Computed values

When Al6AsN2P3 (P3m1) is calculated with GGA-PBEsol, the elastic constant C44 is 37.58 GPa, the Poisson's ratio (Hill average) is 0.312, the Vickers hardness (empirical estimate) is 6.390 GPa, the longitudinal speed of sound in a polycrystal is 7.333 km/s, the transverse speed of sound in a polycrystal is 3.831 km/s and the elastic Debye temperature is 494.6 K.

When HfO6PbSn2 (P4mm) is calculated with RS-DDH, the theoretical band gap is 2.97 eV.